Simulation summary

Calculations on a sheet of TaSn2S3Se3 with GGA-PBE (remark: doubtful) yield a work function Φ of 5.4 eV. Calculations on the point defect O_i[0] in MoSi2-type Hf2Cu (supercell of 27 atoms) with GGA-PBEsol yield a mean density of states in a window of roughly ±0.4 eV centred on E_F of 0.587 states/eV per atom. Calculations on a (11-20)-oriented surface of BaMg2P2 (space group P-3m1, #164) (film 8.8 angstroms in thickness) with PBE+D4 (remark: doubtful: it includes the strain energy of another functional's geometry) yield a γ_surf of 0.9 J m-2. With r²SCAN, we obtain for V substituting for Sn in Cu2ZnSnS4 (space group I-4) (1 in 4) a substitutional energy of -1.2 eV. With GGA-PBE, we obtain for orthorhombic perovskite CdSnO3 a volume of 13 A^3/atom. Calculations on a (111) film of Cr (about 11 Å thick) with r²SCAN yield a mean density of states in a window of roughly ±0.2 eV centred on E_F of 0.934 states/eV per atom. Calculations on K5Cl3Br2 (space group R-3m) with GGA-PBEsol yield an enthalpy of formation of -1.9 eV/atom. With SCAN, we obtain for the point defect V_Sb[0] (next to 4 In) in In4Ga3As4Sb3 (space group P1, #1) (28-atom cell, μ_i = μ_i(pure element)) (remark: doubtful: it includes the strain energy of another functional's geometry) a ΔE_f of 2.1 eV. Calculations on the point defect Pb_Hf in TiHfCN (space group R3m, #160) (substitution level 1/7) with GGA-PBEsol yield a substitutional energy of 8.3 eV. With GGA-PBEsol, we obtain for a (110)-oriented surface of CsCl-type HfCo (film 13.2 angstroms in thickness) (remark: not the ground state) a mean density of states in a window of roughly ±0.2 eV centred on E_F of 0.786 states/eV per atom, a degree of spin polarisation around E_F of 3.31 % and a largest local magnetic moment (spin contribution) of 0.698 μ_B. Calculations on a neutral As-on-In antisite (site 2 of 2) in InGaAs2 (space group R3m) (32-atom cell) with PW91 yield a total spin moment per cell of 0.001 μ_B and a largest local magnetic moment (spin contribution) of 0.000 μ_B. Calculations on Hf2CN (space group R-3m, #166) with r²SCAN yield a mean density of states in a window of roughly ±0.4 eV centred on E_F of 0.204 states/eV per atom.